compound, case, functional, remark, reaction energy ΔE for host + Ti(s) → Ti-substituted host + Si(s) [eV], ΔE_seg (this site minus the equivalent site at 5.1 Å depth) [eV]
Ti on one Si site 0.3 Å below the Si-terminated C49-TiSi2(021) surface, axes labelled so that a < c < b, BEEF-vdW on rescaled rev-vdW-DF2 geometries, the same calculation in rev-vdW-DF2 missed its lab check on pure metals; the real surface would probably be partly covered by its own adatoms, 0.65, -0.57